Relaxed structures from a DFT study of a Si dangling bond (backed by two Ge and one Si) near the interface of HfO2/SiO2 on Si0.75Ge0.25(001) strained to Si

They can include metastable forms and reference structures, such as a clean host or a free molecule. Learned potentials proposed many of the starting structures, and made any amorphous part.

A reaction's end (Ge22H4Hf33O130Si100, charge -1, net moment 1 μB), relaxed in r2SCAN:
289
Lattice="10.8885 0 0 0 10.8885 0 1.0626 -0.3853 38.1647" pbc="T T T"
O 2.848 2.76 0.056
O 8.345 8.12 0.098
Si 4.043 3.867 0.238
Si 9.466 9.302 0.196
Si 1.612 1.734 0.344
Si 2.056 7.125 0.28
Si 4.136 9.411 0.299
Si 9.08 3.5 0.426
Si 7.188 7.023 0.409
Si 7.468 1.754 0.503
Si 0.313 8.255 1.433
Ge 2.852 0.051 1.554
Si 5.668 2.765 1.619
Ge 8.264 5.356 1.643
Si 3.063 5.517 1.638
H 0.15 5.562 1.608
Si 8.477 0.022 1.659
Ge 0.05 2.765 1.725
Ge 5.622 8.222 1.683
Si 10.158 6.463 2.544
Si 4.34 1.332 2.954
Ge 1.613 4.144 2.989
Si 1.534 9.549 2.989
Si 9.774 1.283 3.148
Si 6.928 4.088 3.122
Si 4.354 6.796 3.104
Ge 7.097 9.547 3.066
Ge 8.557 7.974 4.229
Si 5.658 0.006 4.385
Ge 2.975 2.675 4.361
Si 8.363 2.708 4.407
Si 0.255 5.457 4.408
Si 2.923 8.191 4.362
Si 5.676 5.479 4.519
Si 0.245 10.836 4.482
Si 1.566 6.845 5.738
Si 9.702 9.464 5.724
Si 1.591 1.352 5.806
Si 6.995 1.367 5.75
Si 4.275 4.094 5.769
Si 9.744 4.1 5.761
Si 7.081 6.862 5.794
Si 4.295 9.537 5.769
Ge 8.376 -0.015 7.115
Si 0.213 2.732 7.148
Ge 5.626 2.717 7.139
Ge 2.914 5.474 7.143
Ge 11.065 8.15 7.146
Si 2.968 0.028 7.165
Si 8.409 5.476 7.151
Si 5.668 8.177 7.156
Si 9.744 1.359 8.511
Si 1.551 4.101 8.536
Ge 7.016 4.116 8.532
Si 4.323 6.81 8.534
Ge 1.573 9.547 8.534
Si 7.016 9.531 8.546
Si 4.302 1.364 8.575
Si 9.733 6.791 8.582
Si 5.698 0.02 9.924
Si 11.044 -0.007 9.9
Ge 8.368 2.689 9.94
Si 2.954 2.785 9.89
Si 11.102 5.442 9.94
Si 5.64 5.459 9.934
Ge 2.965 8.158 9.949
Si 8.368 8.177 9.929
Si 1.558 1.387 11.125
Si 4.315 4.106 11.349
Si 9.708 4.105 11.278
Si 1.564 6.796 11.327
Si 6.991 6.823 11.278
Si 9.7 9.536 11.344
Si 4.375 9.553 11.277
Si 7.007 1.335 11.389
Ge 2.962 0.097 12.504
Ge 11.062 2.651 12.542
Si 2.98 5.522 12.701
Ge 8.338 5.468 12.687
Ge 5.684 8.182 12.741
Si 11.097 8.172 12.68
Si 8.341 -0.033 12.793
Si 5.664 2.722 12.756
Ge 1.566 4.061 13.888
Si 1.647 9.587 13.876
Si 4.29 1.322 14.074
Si 9.771 1.312 14.065
Si 9.744 6.84 14.078
Si 6.986 4.095 14.157
Si 4.239 6.902 14.184
Ge 7.036 9.514 14.345
Si 2.642 2.489 15.232
Si 10.918 5.201 15.232
Si 0.547 0.168 15.299
Si 8.712 2.962 15.319
Si 5.842 5.75 15.445
Si 3.259 8.76 15.354
Si 5.056 10.407 15.399
Si 8.25 7.823 15.623
O 1.573 1.363 15.757
O 9.818 4.092 15.815
O 7.063 6.739 15.905
H 0.793 5.809 16.344
O 3.069 3.287 16.587
O 8.172 2.191 16.665
O 11.184 10.238 16.712
H 5.29 -0.051 16.81
O 2.474 8.642 16.833
O 5.116 5.396 16.87
O 8.896 8.066 17.128
Si 1.272 9.354 17.679
Si 2.594 3.369 18.125
O 6.476 3.545 18.072
Si 7.86 2.709 18.161
O 1.069 3.964 18.247
O 10.03 5.9 18.176
Si 5.311 4.647 18.276
Si 9.784 7.492 18.361
O 11.217 8.242 18.389
O 9.226 3.454 18.668
O 2.681 1.895 18.763
O 3.825 4.211 18.8
Si 10.502 4.478 18.812
O 1.951 10.255 18.846
O 7.455 1.489 19.122
O 5.937 5.576 19.453
Si 2.054 0.746 19.688
O 9.001 7.734 19.797
O 11.44 1.268 20.055
O 6.655 10.068 20.148
Si 7.521 0.544 20.415
O 10.723 4.722 20.389
O 9.114 0.248 20.621
O 2.91 0.56 21.045
Si 6.374 5.183 20.964
Si 10.38 1.027 21.224
O 7.819 4.527 21.244
Si 9.186 7.985 21.39
Hf 5.987 8.793 21.472
O 5.271 4.152 21.599
O 6.369 6.654 21.674
O 7.054 1.215 21.803
O 3.237 5.751 21.827
O 10.351 8.95 21.762
Hf 9.707 4.458 21.99
O 4.135 8.224 22.045
O 10.02 2.411 22.069
O 9.311 6.574 22.245
O 7.844 8.563 22.217
O 2.837 3.135 22.33
O 1.536 7.691 22.316
Si 3.875 4.358 22.354
O 11.039 0.277 22.504
Si 3 7.179 22.534
O 5.384 10.268 22.737
Hf 3.13 1.027 22.951
O 11.278 4.809 23.312
Hf 0.68 9.228 23.293
Hf 7.569 6.629 23.495
O 2.573 9.946 23.455
Hf 6.564 0.847 23.692
O 4.887 1.951 23.741
O 1.576 1.81 23.902
O 3.826 4.593 24.012
O 6.456 5.002 23.982
Hf 10.421 1.534 24.125
O 8.845 4.858 24.116
O 8.394 1.974 24.167
O 3.334 7.2 24.209
O 5.867 7.609 24.204
Hf 1.831 3.823 24.34
Hf 4.427 9.188 24.288
O 11.447 7.82 24.825
Hf 10.413 6.025 24.901
O 10.619 10.594 24.897
O 8.714 7.445 24.953
Hf 5.026 5.917 25.148
O 6.205 10.144 25.051
O 3.701 0.332 25.216
Hf 7.487 3.6 25.176
O 10.983 3.068 25.424
O 1.365 5.474 25.632
O 6.565 1.667 25.704
Hf 4.526 2.192 25.881
O 2.702 3.004 26.063
O 5.571 4.005 26.091
Hf 2.143 7.311 26.175
O 3.701 8.768 26.19
O 6.683 6.267 26.488
O 3.744 6.016 26.669
O 8.585 9.762 26.685
O 9.775 5.989 26.775
Hf 6.801 -0.248 26.918
Hf 8.282 7.58 26.95
O 1.438 0.769 27.007
O 1.265 9.114 27.028
Hf 10.504 10.413 26.955
O 7.979 3.753 27.066
Hf 3.002 10.468 27.066
O 9.904 1.445 27.192
Hf 0.922 2.708 27.328
O 4.675 0.883 27.509
O 6.47 8.816 27.716
Hf 6.494 4.91 28.058
O 1.936 6.902 28.231
O 9.956 7.94 28.181
O 7.246 1.13 28.349
O 10.369 3.909 28.368
Hf 8.858 2.486 28.542
O 2.223 3.784 28.48
O 4.89 3.669 28.616
Hf 3.365 5.461 28.659
O 8.007 6.167 28.714
Hf 9.938 5.847 28.921
O 5.207 6.387 29.009
O 2.756 9.722 29.025
O 10.601 10.327 29.032
Hf 0.818 8.504 29.141
Hf 5.578 1.874 29.373
O 0.899 1.866 29.501
Hf 5.735 8.331 29.549
O 7.285 3.467 29.563
O 5.39 10.497 29.823
O 3.702 1.513 30.044
O 11.055 6.927 30.268
O 9.258 1.871 30.429
Hf 2.327 2.97 30.371
O 2.873 5.107 30.536
O 7.354 8.202 30.517
Hf 10.879 0.483 30.746
Hf 3.582 10.371 30.684
O 9.525 4.649 30.928
O 4.379 8.481 31.044
O 0.902 9.358 31.042
O 5.831 2.496 31.396
Hf 7.909 3.247 31.56
O 1.923 0.861 31.746
O 1.035 3.679 31.837
Si 7.69 8.402 32.088
O 3.49 3.384 32.221
Si 10.557 4.493 32.158
O 7.034 4.928 32.209
O 9.153 7.841 32.336
Hf 11.147 7.867 32.311
O 9.861 0.087 32.431
O 2.376 7.212 32.406
O 7.444 9.952 32.449
Hf 2.5 5.186 32.632
Si 4.813 2.598 32.676
O 7.795 1.704 32.778
O 11.219 5.817 32.789
O 6.48 7.589 32.905
O 3.173 9.842 32.854
O 4.233 1.111 33.023
Si 8.387 0.241 33.08
Si 2.715 0.484 33.147
O 4.699 5.948 33.094
Hf 4.028 7.957 33.125
Si 6.351 5.935 33.241
O 9.745 3.597 33.273
O 5.42 3.312 34.006
O 11.169 8.728 34.082
O 1.875 0.815 34.444
O 2.416 5.2 34.581
O 7.174 5.82 34.638
O 8.228 0.046 34.694
Si 9.947 3.425 34.948
O 3.379 7.618 34.959
O 11.473 2.887 35.305
O 8.747 2.474 35.421
O 9.236 7.457 35.358
O 3.46 2.546 35.468
Si 5.091 2.787 35.543
O 9.59 4.896 35.501
Si 10.723 8.143 35.52
O 6.155 1.538 35.647
Si 1.935 1.953 35.617
Si 8.45 6.065 35.634
Si 2.413 6.453 35.609
Si 7.766 1.206 35.728
O 11.791 6.979 35.864
O 10.774 9.231 36.746
O 5.444 3.779 36.782
O 1.894 1.199 37.041
O 2.85 5.898 37.062
O 7.788 6.06 37.107
O 8.068 0.715 37.219
H 5.878 9.646 37.294
O 4.175 7.878 37.904

A reaction's end (Ge22H4Hf33O130Si100, charge -1, net moment 1 μB), relaxed in r2SCAN:
289
Lattice="10.8885 0 0 0 10.8885 0 1.0626 -0.3853 38.1647" pbc="T T T"
Si 9.053 3.615 0.03
O 2.708 2.872 0.149
O 8.327 8.118 0.114
Si 4.017 3.854 0.249
Si 9.464 9.28 0.211
Si 1.568 1.716 0.312
Si 2.007 7.103 0.3
Si 4.088 9.416 0.287
Si 7.231 6.956 0.419
Si 7.495 1.854 0.454
Ge 10.601 2.542 1.446
Si 0.236 8.146 1.505
Ge 2.837 0.075 1.555
Si 8.477 0.074 1.61
Si 5.649 2.757 1.602
Ge 8.35 5.282 1.644
Si 3.157 5.591 1.625
Ge 5.618 8.203 1.621
H 0.658 3.772 2.112
Si 4.297 1.376 2.95
Si 9.789 6.747 2.916
Si 1.514 9.535 2.968
Ge 7.03 9.627 2.976
Si 6.907 4.104 3.093
Si 4.379 6.865 3.129
Si 9.71 1.288 3.188
Ge 1.768 4.413 3.167
Ge 8.406 8.139 4.328
Si 5.613 0.047 4.381
Ge 2.948 2.707 4.394
Si 8.318 2.736 4.42
Si 2.908 8.224 4.375
Si 0.244 -0.032 4.456
Si 5.66 5.476 4.504
Si 0.183 5.558 4.467
Si 1.559 1.369 5.815
Si 6.965 1.387 5.76
Si 4.26 4.125 5.79
Si 9.721 4.103 5.775
Si 7.042 6.832 5.824
Si 1.558 6.893 5.775
Si 9.733 9.523 5.763
Si 4.278 9.57 5.776
Ge 8.35 0.01 7.124
Si 2.96 0.06 7.171
Ge 5.607 2.735 7.157
Si 11.079 2.747 7.163
Ge 2.893 5.497 7.157
Si 8.411 5.486 7.174
Si 5.652 8.203 7.161
Ge 11.06 8.185 7.19
Si 9.721 1.377 8.526
Si 1.532 4.122 8.549
Si 4.307 6.83 8.543
Si 4.281 1.387 8.595
Ge 7 4.14 8.551
Si 9.716 6.815 8.605
Ge 1.568 9.598 8.561
Si 7.001 9.551 8.558
Si 5.68 0.039 9.93
Si 11.024 0.022 9.917
Si 2.937 2.811 9.902
Si 5.623 5.485 9.944
Si 11.086 5.46 9.949
Si 8.352 8.201 9.94
Ge 8.349 2.708 9.953
Ge 2.956 8.185 9.956
Si 1.541 1.415 11.137
Si 9.691 4.127 11.285
Si 1.553 6.816 11.328
Si 6.976 6.847 11.286
Si 4.363 9.575 11.29
Si 6.991 1.35 11.398
Si 4.297 4.131 11.357
Si 9.68 9.563 11.353
Ge 2.945 0.118 12.505
Ge 11.044 2.676 12.551
Si 2.966 5.545 12.707
Ge 8.321 5.488 12.687
Si 11.081 8.195 12.679
Si 8.325 -0.013 12.802
Si 5.647 2.742 12.759
Ge 5.67 8.203 12.753
Ge 1.553 4.085 13.895
Si 1.633 9.607 13.877
Si 4.272 1.339 14.075
Si 9.757 1.329 14.071
Si 9.729 6.858 14.077
Si 6.975 4.113 14.157
Si 4.224 6.919 14.192
Ge 7.024 9.537 14.357
Si 2.628 2.507 15.233
Si 10.903 5.223 15.234
Si 0.534 0.186 15.301
Si 8.7 2.982 15.319
Si 5.831 5.764 15.447
Si 3.245 8.778 15.35
Si 5.036 10.426 15.399
Si 8.24 7.839 15.625
O 1.552 1.387 15.758
O 9.804 4.112 15.816
O 7.047 6.76 15.903
H 0.775 5.837 16.344
O 3.067 3.298 16.587
O 8.156 2.21 16.662
O 11.174 10.253 16.713
H 5.269 -0.029 16.809
O 2.458 8.649 16.826
O 5.118 5.397 16.874
O 8.889 8.073 17.129
Si 1.262 9.365 17.676
Si 2.59 3.378 18.126
O 6.462 3.538 18.091
Si 7.854 2.713 18.165
O 1.063 3.97 18.239
O 10.026 5.908 18.179
Si 5.306 4.652 18.282
Si 9.778 7.499 18.363
O 11.207 8.255 18.389
O 9.221 3.462 18.665
O 2.681 1.905 18.763
O 3.817 4.225 18.803
Si 10.498 4.484 18.811
O 1.952 10.263 18.839
O 7.465 1.482 19.118
O 5.938 5.583 19.455
Si 2.059 0.751 19.686
O 8.996 7.738 19.799
O 11.445 1.27 20.055
O 6.663 10.063 20.146
Si 7.529 0.539 20.413
O 10.727 4.721 20.387
O 9.121 0.242 20.62
O 2.918 0.558 21.04
Si 6.384 5.181 20.962
Si 10.386 1.022 21.224
O 7.828 4.522 21.235
Si 9.191 7.982 21.392
Hf 5.997 8.787 21.471
O 5.281 4.148 21.593
O 6.383 6.65 21.675
O 7.062 1.209 21.801
O 3.247 5.744 21.823
O 10.362 8.942 21.759
Hf 9.714 4.453 21.989
O 4.146 8.216 22.044
O 10.027 2.406 22.069
O 9.317 6.569 22.242
O 7.852 8.563 22.223
O 2.85 3.127 22.326
Si 3.886 4.352 22.349
O 1.547 7.684 22.313
O 11.045 0.269 22.502
Si 3.01 7.171 22.532
O 5.39 10.263 22.735
Hf 3.144 1.018 22.948
O 11.29 4.8 23.308
Hf 0.691 9.22 23.291
Hf 7.579 6.623 23.498
O 2.583 9.939 23.451
Hf 6.576 0.837 23.692
O 4.899 1.943 23.742
O 1.589 1.799 23.896
O 3.837 4.587 24.007
O 6.468 4.993 23.976
Hf 10.433 1.525 24.125
O 8.857 4.85 24.113
O 8.406 1.964 24.165
O 3.344 7.192 24.206
O 5.877 7.601 24.206
Hf 1.844 3.813 24.335
Hf 4.437 9.179 24.287
O 11.461 7.81 24.823
Hf 10.428 6.016 24.898
O 10.632 10.583 24.894
O 8.731 7.437 24.951
O 6.22 10.133 25.049
Hf 5.038 5.905 25.144
O 3.715 0.318 25.215
Hf 7.5 3.59 25.171
O 10.998 3.058 25.42
O 1.38 5.463 25.628
O 6.579 1.655 25.702
Hf 4.54 2.178 25.883
O 2.717 2.993 26.058
O 5.585 3.993 26.082
Hf 2.156 7.299 26.174
O 3.715 8.755 26.19
O 6.702 6.249 26.479
O 3.759 6.005 26.667
O 8.6 9.752 26.685
O 9.791 5.977 26.772
Hf 6.813 -0.263 26.918
Hf 8.298 7.567 26.948
O 1.454 0.756 27
O 1.278 9.099 27.028
Hf 10.519 10.402 26.952
O 7.997 3.737 27.061
Hf 3.017 10.454 27.065
O 9.923 1.434 27.188
Hf 0.939 2.695 27.323
O 4.694 0.863 27.506
O 6.491 8.793 27.708
Hf 6.513 4.893 28.05
O 1.951 6.888 28.233
O 9.969 7.925 28.185
O 7.268 1.117 28.344
O 10.389 3.896 28.36
Hf 8.879 2.474 28.541
O 2.243 3.769 28.477
O 4.91 3.646 28.601
Hf 3.378 5.449 28.658
O 8.02 6.153 28.707
Hf 9.951 5.83 28.922
O 5.226 6.363 29.002
O 2.764 9.709 29.026
O 10.617 10.315 29.029
Hf 0.828 8.489 29.143
Hf 5.604 1.867 29.367
O 0.919 1.848 29.493
Hf 5.765 8.302 29.542
O 7.307 3.454 29.562
O 5.421 10.466 29.809
O 3.732 1.493 30.038
O 11.07 6.908 30.269
O 9.281 1.857 30.427
Hf 2.349 2.946 30.363
O 2.904 5.084 30.539
O 7.382 8.17 30.513
Hf 10.896 0.466 30.745
Hf 3.62 10.347 30.67
O 9.54 4.641 30.905
O 4.397 8.446 31.027
O 0.895 9.334 31.047
O 5.843 2.503 31.386
Hf 7.934 3.226 31.567
O 1.951 0.834 31.728
O 1.048 3.659 31.814
Si 10.567 4.467 32.139
Si 7.704 8.37 32.085
O 3.491 3.354 32.23
O 7.065 4.909 32.231
Hf 11.155 7.84 32.313
O 9.872 0.069 32.428
O 2.384 7.188 32.407
O 9.161 7.802 32.352
O 7.459 9.919 32.442
Hf 2.503 5.159 32.629
Si 4.829 2.584 32.668
O 7.783 1.663 32.752
O 11.232 5.785 32.784
O 3.208 9.816 32.829
O 6.482 7.567 32.894
O 4.265 1.088 33.007
Si 8.394 0.213 33.071
Si 2.748 0.455 33.122
O 4.709 5.919 33.086
Hf 4.044 7.927 33.111
O 9.744 3.553 33.227
Si 6.359 5.915 33.246
O 5.434 3.301 34
O 11.178 8.703 34.089
O 1.906 0.759 34.419
O 2.438 5.182 34.584
O 8.227 0.021 34.687
O 7.151 5.835 34.663
Si 9.95 3.398 34.929
O 3.403 7.595 34.959
O 11.493 2.841 35.193
O 8.707 2.47 35.34
O 3.465 2.527 35.443
O 9.601 4.905 35.381
O 9.24 7.455 35.387
Si 5.09 2.762 35.525
Si 10.737 8.123 35.529
O 6.142 1.508 35.631
Si 1.942 1.922 35.565
Si 8.464 6.049 35.62
Si 2.429 6.435 35.607
Si 7.76 1.194 35.705
O 11.808 6.959 35.869
O 5.417 3.729 36.794
O 10.804 9.199 36.768
O 1.933 1.151 36.981
O 2.857 5.886 37.074
O 7.85 5.984 37.116
O 8.063 0.738 37.207
H 5.794 9.613 37.245
O 4.018 7.954 37.959

A reaction's end (Ge22H4Hf33O130Si100, charge -1, net moment 1 μB), relaxed in r2SCAN:
289
Lattice="10.8885 0 0 0 10.8885 0 1.0626 -0.3853 38.1647" pbc="T T T"
O 2.85 2.766 0.068
Si 9.209 3.608 0.12
Si 4.062 3.855 0.235
O 8.388 8.001 0.206
Si 9.478 9.239 0.244
Si 2.016 7.068 0.301
Si 7.023 7.164 0.324
Si 3.998 9.476 0.287
Si 1.569 1.792 0.35
Si 7.571 1.857 0.476
H 7.251 5.968 1.241
Si 0.266 8.131 1.517
Ge 2.769 0.1 1.577
Si 8.519 0.06 1.623
Si 5.701 2.757 1.604
Si 3.08 5.506 1.636
Ge 10.872 2.829 1.702
Ge 5.519 8.333 1.664
Ge 8.597 5.014 1.892
Si 4.303 1.379 2.944
Ge 1.544 4.203 2.98
Si 9.828 6.774 2.967
Si 1.522 9.514 3
Ge 7.046 9.655 3
Si 9.795 1.297 3.149
Si 4.353 6.81 3.096
Si 6.909 4.012 3.197
Ge 8.397 8.136 4.343
Si 5.612 0.052 4.392
Ge 2.929 2.734 4.351
Si 0.217 5.498 4.447
Si 2.931 8.193 4.375
Si 8.368 2.66 4.455
Si 5.665 5.476 4.503
Si 0.258 10.842 4.469
Si 6.985 1.345 5.788
Si 1.593 1.357 5.807
Si 4.262 4.108 5.774
Si 9.746 4.08 5.787
Si 1.58 6.847 5.766
Si 7.046 6.814 5.836
Si 4.297 9.543 5.779
Si 9.748 9.505 5.768
Ge 8.367 -0.03 7.148
Ge 5.614 2.724 7.14
Si 2.976 0.038 7.165
Si 0.216 2.722 7.161
Ge 2.919 5.471 7.164
Si 8.425 5.458 7.171
Ge 11.077 8.143 7.167
Si 5.665 8.187 7.168
Si 9.746 1.354 8.524
Si 1.548 4.095 8.548
Ge 7.004 4.117 8.543
Si 4.329 6.808 8.547
Ge 1.576 9.564 8.543
Si 4.303 1.367 8.584
Si 9.735 6.788 8.597
Si 7.014 9.518 8.573
Si 5.696 0.02 9.926
Si 11.043 -0.003 9.908
Ge 8.366 2.686 9.941
Si 2.961 2.789 9.896
Si 11.101 5.437 9.942
Si 5.64 5.464 9.944
Ge 2.971 8.164 9.95
Si 8.375 8.172 9.943
Si 1.564 1.389 11.128
Si 9.71 4.102 11.28
Si 1.568 6.793 11.324
Si 6.997 6.818 11.289
Si 4.383 9.551 11.284
Si 7.008 1.329 11.393
Si 4.322 4.105 11.358
Si 9.706 9.537 11.351
Ge 2.968 0.097 12.5
Ge 11.064 2.648 12.538
Si 2.986 5.523 12.698
Ge 8.345 5.46 12.687
Ge 5.69 8.18 12.742
Si 11.103 8.17 12.674
Si 8.347 -0.034 12.792
Si 5.669 2.72 12.755
Ge 1.571 4.061 13.88
Si 1.652 9.586 13.87
Si 4.295 1.32 14.072
Si 9.777 1.309 14.062
Si 9.753 6.835 14.074
Si 6.993 4.091 14.155
Si 4.244 6.902 14.182
Ge 7.043 9.513 14.345
Si 2.647 2.489 15.224
Si 10.925 5.199 15.227
Si 0.553 0.167 15.292
Si 8.721 2.961 15.315
Si 3.265 8.761 15.347
Si 5.849 5.747 15.438
Si 5.06 10.406 15.393
Si 8.259 7.82 15.617
O 1.577 1.363 15.75
O 9.827 4.09 15.813
O 7.071 6.736 15.895
H 0.803 5.808 16.337
O 3.074 3.286 16.579
O 8.179 2.19 16.659
O 11.191 10.237 16.706
H 5.3 -0.054 16.803
O 2.479 8.638 16.826
O 5.128 5.39 16.866
O 8.902 8.061 17.123
Si 1.278 9.352 17.672
Si 2.601 3.366 18.118
O 6.481 3.536 18.073
Si 7.868 2.704 18.157
O 1.076 3.96 18.242
O 10.039 5.897 18.172
Si 5.319 4.642 18.271
Si 9.792 7.489 18.357
O 11.223 8.242 18.384
O 9.233 3.452 18.664
O 2.689 1.892 18.756
O 3.832 4.208 18.794
Si 10.51 4.474 18.807
O 1.959 10.252 18.839
O 7.468 1.481 19.116
O 5.945 5.571 19.449
Si 2.064 0.743 19.681
O 9.01 7.73 19.794
O 0.562 1.264 20.051
O 6.666 10.061 20.143
Si 7.532 0.537 20.41
O 10.732 4.717 20.384
O 9.125 0.24 20.617
O 2.92 0.557 21.038
Si 6.383 5.177 20.959
Si 10.391 1.021 21.219
O 7.827 4.522 21.24
Si 9.195 7.979 21.386
Hf 5.996 8.786 21.466
O 5.28 4.146 21.595
O 6.377 6.647 21.671
O 7.066 1.208 21.797
O 3.247 5.746 21.826
O 10.36 8.943 21.76
Hf 9.716 4.453 21.985
O 4.144 8.219 22.044
O 10.029 2.405 22.064
O 9.321 6.568 22.241
O 7.852 8.556 22.213
O 2.846 3.131 22.326
O 1.545 7.685 22.314
Si 3.885 4.352 22.351
O 11.049 0.271 22.5
Si 3.009 7.173 22.532
O 5.396 10.261 22.732
Hf 3.14 1.022 22.945
O 11.287 4.803 23.308
Hf 0.69 9.223 23.29
Hf 7.577 6.622 23.49
O 2.583 9.942 23.451
Hf 6.576 0.84 23.686
O 4.899 1.944 23.735
O 1.586 1.804 23.898
O 3.837 4.586 24.01
O 6.464 4.996 23.98
Hf 10.431 1.529 24.119
O 8.854 4.853 24.113
O 8.404 1.97 24.164
O 3.342 7.194 24.207
O 5.876 7.602 24.202
Hf 1.841 3.817 24.335
Hf 4.436 9.183 24.284
O 11.456 7.817 24.823
Hf 10.423 6.021 24.895
O 8.723 7.44 24.947
O 10.63 10.59 24.895
O 6.214 10.138 25.049
Hf 5.034 5.912 25.145
O 3.71 0.326 25.214
Hf 7.496 3.594 25.172
O 10.993 3.063 25.42
O 1.374 5.47 25.628
O 6.574 1.662 25.699
Hf 4.533 2.187 25.871
O 2.709 3.002 26.063
O 5.581 4 26.092
Hf 2.15 7.306 26.173
O 3.709 8.762 26.188
O 6.693 6.263 26.485
O 3.753 6.013 26.668
O 8.595 9.758 26.682
O 9.784 5.986 26.77
Hf 6.809 -0.252 26.913
Hf 8.292 7.576 26.943
O 1.448 0.765 27.008
O 1.274 9.109 27.029
Hf 10.514 10.408 26.951
O 7.99 3.748 27.063
Hf 3.014 10.464 27.062
O 9.916 1.441 27.191
Hf 0.932 2.704 27.32
O 4.688 0.882 27.507
O 6.482 8.809 27.713
Hf 6.504 4.906 28.054
O 1.94 6.895 28.232
O 9.967 7.936 28.18
O 7.259 1.125 28.347
O 10.381 3.905 28.362
Hf 8.869 2.484 28.537
O 2.232 3.781 28.479
O 4.897 3.671 28.62
Hf 3.376 5.459 28.656
O 8.017 6.163 28.709
Hf 9.949 5.844 28.916
O 5.218 6.384 29.007
O 2.761 9.718 29.027
O 10.612 10.324 29.033
Hf 0.826 8.502 29.141
Hf 5.59 1.874 29.363
O 0.912 1.859 29.503
Hf 5.753 8.326 29.544
O 7.294 3.46 29.559
O 5.402 10.486 29.819
O 3.716 1.505 30.044
O 11.059 6.928 30.273
O 9.27 1.87 30.429
Hf 2.341 2.963 30.364
O 2.889 5.105 30.537
O 7.375 8.207 30.513
Hf 10.888 0.48 30.746
Hf 3.598 10.364 30.679
O 9.532 4.655 30.904
O 4.387 8.469 31.038
O 0.904 9.353 31.047
O 5.84 2.496 31.391
Hf 7.923 3.234 31.557
O 1.934 0.853 31.753
O 1.042 3.68 31.819
Si 10.562 4.493 32.134
Si 7.697 8.397 32.086
O 3.493 3.373 32.224
O 7.044 4.923 32.195
Hf 11.149 7.864 32.311
O 9.866 0.079 32.432
O 2.375 7.208 32.412
O 9.155 7.829 32.354
O 7.449 9.941 32.465
Hf 2.501 5.177 32.621
Si 4.823 2.593 32.671
O 7.793 1.689 32.771
O 11.222 5.81 32.785
O 6.476 7.583 32.886
O 3.192 9.832 32.85
O 4.25 1.104 33.022
Si 8.394 0.234 33.084
Si 2.733 0.473 33.146
O 4.698 5.936 33.074
Hf 4.034 7.948 33.114
O 9.738 3.587 33.232
Si 6.348 5.928 33.215
O 5.432 3.308 34.001
O 11.174 8.722 34.097
O 1.91 0.78 34.46
O 2.435 5.185 34.576
O 7.162 5.83 34.621
O 8.241 0.048 34.703
Si 9.957 3.426 34.916
O 3.4 7.599 34.964
O 11.494 2.877 35.202
O 8.737 2.495 35.375
O 9.595 4.915 35.42
O 9.232 7.468 35.377
O 3.471 2.545 35.465
Si 5.101 2.783 35.535
Si 10.736 8.122 35.527
Si 1.941 1.957 35.595
Si 8.454 6.064 35.588
Si 2.427 6.435 35.602
Si 7.781 1.221 35.724
O 6.164 1.535 35.651
O 11.803 6.956 35.858
O 5.451 3.775 36.781
O 10.768 9.162 36.798
O 1.877 1.238 37.038
O 2.847 5.874 37.064
O 7.788 6.056 37.071
O 8.109 0.772 37.223
H 5.73 9.654 37.249
O 4.019 7.927 37.961
